Simulation summary

Task: estimate the GGA-PBEsol result for VW (I41/amd) (-1.5% biaxial strain in the (001) plane).
Answer: lattice parameter a 6.043 Å, length of lattice vector c 6.218 Å, crystal density 13.73 g/cc, mean nearest-neighbour distance 2.642 Å, minimum first-shell distance around W 2.642 Å and longest W–neighbour distance in the first coordination sphere 2.642 Å

Q: What does r²SCAN give for monoclinic ordered Hf0.5Zr0.5GeO4 (P2, monoclinic) (+1% biaxial strain in the (100) plane)?
A: The lattice parameter a is 5.382 Å, the b-axis length is 5.502 Å, the length of lattice vector c is 5.679 Å, the crystal density is 6.114 g/cc, the mean nearest-neighbour distance is 1.911 Å and the minimum first-shell distance around Hf is 2.036 Å.

Task: estimate the r²SCAN result for Sn2ZrTiO6 (Pmm2) (+3% uniaxial strain along [010]).
Answer: lattice parameter a 3.953 Å, b-axis length 8.083 Å, length of lattice vector c 4.339 Å, crystal density 5.659 g/cc, mean nearest-neighbour distance 2.006 Å and minimum first-shell distance around O 1.726 Å

Q: What does GGA-PBEsol give for rhombohedral ordered In0.5Al0.5N (R3m, rhombohedral) (at 1 GPa)?
A: The lattice parameter a is 3.294 Å, the length of lattice vector c is 16.38 Å, the crystal density is 5.497 g/cc, the mean nearest-neighbour distance is 1.949 Å and the mean distance between the aluminum site and the 4 closest atoms is 1.949 Å.

Q: What does DFT-LDA give for Sr2HfSnO6 (P4/mmm) (at 3 GPa)?
A: The lattice parameter a is 5.679 Å, the length of lattice vector c is 4.039 Å, the crystal density is 7.245 g/cc, the mean nearest-neighbour distance is 2.175 Å, the minimum first-shell distance around O is 2.004 Å and the longest O–neighbour distance in the first coordination sphere is 2.020 Å.

Task: estimate the DFT-LDA result for La2Mn3AuSi4 (P-4m2) (+0.5% biaxial strain in the (001) plane).
Answer: lattice parameter a 4.074 Å, length of lattice vector c 10.11 Å, crystal density 7.443 g/cc, mean nearest-neighbour distance 2.542 Å, minimum first-shell distance around Si 2.329 Å and longest Si–neighbour distance in the first coordination sphere 2.557 Å

Q: What does DFT-LDA give for orthorhombic ordered PbTi0.5Hf0.5O3 (Pmm2, orthorhombic)?
A: The lattice parameter a is 3.982 Å, the b-axis length is 7.874 Å, the length of lattice vector c is 4.134 Å, the crystal density is 9.439 g/cc, the mean nearest-neighbour distance is 2.029 Å and the minimum first-shell distance around Ti is 1.776 Å.

Q: What does GGA-PBEsol give for Si5C4Ge (R3m)?
A: The lattice parameter a is 3.053 Å, the length of lattice vector c is 44.50 Å, the crystal density is 3.622 g/cc and the mean nearest-neighbour distance is 1.939 Å.

Q: What does GGA-PBE give for orthorhombic Ga2SiO5 (Pnnm, orthorhombic) (+0.5% biaxial strain in the (010) plane)?
A: The lattice parameter a is 8.144 Å, the b-axis length is 8.203 Å, the length of lattice vector c is 5.851 Å, the crystal density is 4.206 g/cc, the mean nearest-neighbour distance is 1.748 Å and the minimum first-shell distance around O is 1.648 Å.

Q: What does GGA-PBEsol give for HfGe2SiO8 (Cmmm) (+1.2% uniaxial strain along [010])?
A: The lattice parameter a is 6.231 Å, the b-axis length is 6.470 Å, the length of lattice vector c is 5.862 Å, the crystal density is 6.743 g/cc, the mean nearest-neighbour distance is 1.867 Å and the minimum first-shell distance around Hf is 2.033 Å.

Q: What does GGA-PBE give for LiGaAsCl (I212121) (+1% biaxial strain in the (010) plane)?
A: The lattice parameter a is 6.020 Å, the b-axis length is 5.965 Å, the length of lattice vector c is 10.64 Å, the crystal density is 3.252 g/cc, the mean nearest-neighbour distance is 2.426 Å and the minimum first-shell distance around Ga is 2.392 Å.

Task: estimate the GGA-PBE result for orthorhombic ordered CsAuI1.5Cl1.5 (Fmm2, orthorhombic) (-3.6% uniaxial strain along [001]).
Answer: lattice parameter a 11.66 Å, b-axis length 12.28 Å, length of lattice vector c 10.93 Å, crystal density 4.870 g/cc, mean nearest-neighbour distance 2.804 Å and minimum first-shell distance around Au 2.336 Å